{"formula": "oxygen-vacancy–nitrogen complex near the interface of an amorphous HfO2 film on amorphous SiO2", "case": "1.2 Å into the amorphous HfO2 from interface 1", "xc": "hybrid DFT (HSE06)", "remark": "one site in one model; a metastable level; the passivant doesn't stay bonded at the defect; a nearby site is lower; a lower state of another sort isn't counted; includes a wider rearrangement of the stack; an unsure charge correction; this method missed its lab check", "Fermi level above the amorphous HfO2 VBM at which charge states +5 and +4 have equal formation energy [eV]": 1.97}
{"formula": "oxygen vacancy (V_O) close to the interface between amorphous HfO2 and amorphous Al2O3", "case": "1.9 Å into the amorphous HfO2 from interface 1, at a site bonded to 3 Hf", "xc": "TASK", "remark": "one site in one model; a metastable level in HSE06; the same calculation in HSE06 missed its lab check", "Fermi level above the amorphous HfO2 VBM at which charge states +1 and 0 have equal formation energy [eV]": 3.71, "Fermi level above the amorphous HfO2 VBM at which charge states 0 and -1 have equal formation energy [eV]": 3.84, "Fermi level above the amorphous HfO2 VBM at which charge states -1 and -2 have equal formation energy [eV]": 4.20}